DFT results

| compound | case | functional | remark | thermodynamic threshold (T = 0 K) [eV] |
|---|---|---|---|---|
| dissociative attachment process e + NbCl<sub>2</sub> → Cl⁻ + NbCl in the gas phase | - | CCSD(T)//ωB97X-D3(BJ) | not checked against measurements | 1.60 |
| gas-phase dissociative ionization e⁻ + iPr-fmd → (CH3)2CHNCNCH(CH3)2 + H⁺ + 2 e⁻ | parent molecule: the neutral radical of the N,N'-diisopropylformamidinato ligand | B2GP-PLYP-D3(BJ)//ωB97X-D3(BJ) | not checked against measurements | 14.79 |
| gas-phase ion-pair dissociation e⁻ + RhCl3 → RhCl2⁺ + Cl⁻ + e⁻ | - | PBE0-D3(BJ)//ωB97X-D3(BJ) | not checked against measurements; a ground state's spin is unsure | 8.48 |
| dissociative attachment process e + B<sub>2</sub>Cl<sub>4</sub> → Cl + BCl<sub>2</sub>BCl⁻ in the gas phase | parent molecule: diboron tetrachloride | r2SCAN-D4//ωB97X-D3(BJ) | not checked against measurements; a ground state's spin is unsure | 3.29 |